Calculated properties

When W2AgYO8 in C2/m is calculated with r²SCAN with independent particles and HSE06's gap, at long wavelengths, the long-wave birefringence by independent particles is 0.043 and the long-wave refractive index by independent particles is 2.12. When Hf2La2O5S2 in I4/mmm is calculated with r²SCAN with independent particles and HSE06's gap, at long wavelengths, the long-wave birefringence by independent particles is 0.014 and the long-wave refractive index by independent particles is 2.18. We ran r²SCAN+U with independent particles and r²SCAN+U's gap, at long wavelengths on ScV2O6 in Cm and found that its long-wave birefringence by independent particles is 0.063 and its long-wave refractive index by independent particles is 2.32. Experimentally, MnWO4 (P2/c) has a size of the birefringence of 0.13 (hübnerite, single crystal, at 589 nm) and a refractive index of 2.22 (huebnerite, at 589 nm). We ran r²SCAN+U with independent particles and r²SCAN+U's gap, at long wavelengths on MnWO4 in P2/c and found that its long-wave birefringence by independent particles is 0.197 and its long-wave refractive index by independent particles is 2.35.